Simulation summary

| Compound | System | Functional | Remark | Result |
|---|---|---|---|---|
| Ru(0001) surface with a monolayer of hydrogen adsorbed at fcc hollow sites | surface Ru atom (bonded to 3 H and 9 Ru, and to N of the adsorbate; 0.3 Å above the adsorbate-free surface's top heavy atom) beside intact adsorbed NO, coverage 0.99 per nm² | PBEsol ΔSCF on r2SCAN+rVV10 geometries | a bond of the surface opens | EB(Ru 3d5/2) (EF = 0, calibrated to one experimental line) 280.01 eV; Ru 3d5/2 BE shift from the substrate signal 0.02 eV |
| clean (110) surface of RuAl | surface Ru atom (bonded to H, 6 Al and 4 Ru; 0.1 Å above the adsorbate-free surface's top heavy atom; one of 2 alike) beside intact adsorbed SiMe3(NHSiMe3), coverage 1.00 per nm² | PBEsol ΔSCF on r2SCAN+rVV10 geometries | its lab check passed, but had no case like this; its calibration, in a metal, may not carry over; at best metastable, as a reacted form is lower | EB(Ru 3d5/2) (EF = 0, calibrated to one experimental line) 278.64 eV |